First-principles data

| Compound | Space group | Functional | CBM effective mass [m_e] |
|---|---|---|---|
| triclinic Li<sub>2</sub>AgZnF<sub>6</sub> | P1, No. 1 | DFT (r2SCAN) | 28.00 |